First-principles data

Compound, Case, Theory, Remark, Ligand ring N–Co Wiberg bond order, WBI_min(Co–OH2), Highest Wiberg bond index (WBI) between Co and a coordinated water molecule
aqueous [Co(CHN4)(H2O)5]⁺ ion, "octahedral, quartet, ligand bound by 1 ring N; ligand, in any protonation state: tetrazolate", ωB97M-V/SMD//B3LYP-D4 with no outer waters, -, 0.23, 0.15, 0.16
[Co(C6H5N3)(H2O)5]²⁺(aq), "octahedral, quartet, ligand bound by 1 ring N, protonated at ring N; ligand, in any protonation state: benzotriazole", ωB97M-V/SMD//B3LYP-D4 with no outer waters, -, 0.21, 0.15, 0.16
[Co(C6H4N3)(H2O)5]²⁺(aq), "octahedral, quintet, ligand bound by 1 ring N; ligand, in any protonation state: benzotriazole", ωB97M-V/SMD//B3LYP-D4 with no outer waters, "a ligand is largely a radical, so the oxidation state is only formal", 0.21, 0.15, 0.16
aqueous [Co(C2H2N3)(H2O)5]⁺ ion, "octahedral, quartet, ligand bound by 1 ring N; ligand, in any protonation state: 1,2,4-triazole", ωB97M-V/SMD//B3LYP-D4 with no outer waters, -, 0.26, 0.14, 0.15